| formula | system | theory | remark | work function [eV] |
|---|---|---|---|---|
| TaMoSe4 | sheet | PBEsol | - | 5.46 |
| SSeTi | sheet | PBEsol | - | 5.58 |
| Pt<sub>3</sub>SSe<sub>2</sub>Te<sub>3</sub> | sheet | PBEsol | doubtful | 5.08 |
| HfTe<sub>4</sub>W | sheet | PBE | - | 5.04 |
| Nb3WS4Se4 | sheet, +3% uniaxial strain in its plane, at right angles to a shortest lattice vector, other dimensions held | WC | doubtful | 5.63 |
| AsBrCd<sub>2</sub> | sheet, +2.4% in-plane uniaxial strain perpendicular to the shortest lattice vector | PBE | - | 4.53 |
| Ge | sheet | RPBE | doubtful | 4.70 |
| MoS<sub>2</sub>SnTe<sub>2</sub> | sheet | PBEsol | doubtful | 4.73 |